Calculated properties

Q: What does rev-vdW-DF2 give for MoF6(ads) on clean Ir(111) (coverage 0.98 per nm², intact) (remark: partly dissociated, with a bond stretched by over 18%)?
A: The shortest bond from adsorbate Mo to surface Ir is 2.40 Å.